{"compound": "4H-SiC", "space_group": "P63mc", "system": "vanadium (V, which isn't a vacancy) on Si's site, 4H polytype, charge 0, spin 1/2, on the quasi-cubic site of Si, about Cs symmetry, nucleus: Si with 4 C at 1.87 to 1.89 Å, 3.09 Å from the atom with the most spin, mean of 2 alike, the lower in isotropic coupling's size of 2 such", "method": "HSE06", "remark": "the isotropic part lacks core polarization", "²⁹Si HFC Axx (principal value of smallest magnitude) [MHz]": -1.14, "²⁹Si principal hyperfine coupling constant (intermediate in magnitude) [MHz]": -1.73, "largest-magnitude principal component of A(²⁹Si) [MHz]": -2.69}
{"compound": "diamond cubic elemental silicon", "system": "substitutional S adjacent to substitutional Sb, charge 0, spin 1/2, about C3v symmetry, nucleus: Si with 4 Si at 2.35 to 2.36 Å, 3.86 Å from the atom with the most spin, mean of 3 alike", "method": "HSE06", "remark": "the cell is far too small for this state; the isotropic part lacks core polarization", "²⁹Si HFC Axx (principal value of smallest magnitude) [MHz]": -18.1, "²⁹Si principal hyperfine coupling constant (intermediate in magnitude) [MHz]": -18.3, "largest-magnitude principal component of A(²⁹Si) [MHz]": -20.4}
{"compound": "beta-trisilicon tetranitride", "system": "substitutional Mg on the Si site adjacent to O at an interstitial site, charge -1, spin 1/2, about Cs symmetry, nucleus: Si with 4 N at 1.72 to 1.75 Å, 2.76 Å from the atom with the most spin", "method": "HSE06", "remark": "the isotropic part lacks core polarization", "²⁹Si HFC Axx (principal value of smallest magnitude) [MHz]": 0.59, "²⁹Si principal hyperfine coupling constant (intermediate in magnitude) [MHz]": 2.15, "largest-magnitude principal component of A(²⁹Si) [MHz]": 2.42}